Simulation summary

At the PBEsol level, SnSiO4 [P21, No. 4] (cell parameters taken from GeSiO4) shows a mean nearest-neighbor separation of 1.736 Å and an average nearest-neighbor distance at the 4-coordinate Sn site of 1.954 Å. At the rev-vdW-DF2 level, SnTiMoTe6 [Cm, No. 8] (+1% biaxial (001) strain at constant perpendicular cell length) shows a mean nearest-neighbor separation of 2.784 Å, a shortest Sn–neighbor distance in the first coordination shell of 2.961 Å and a maximum distance from Sn to its first-shell neighbors of 3.055 Å.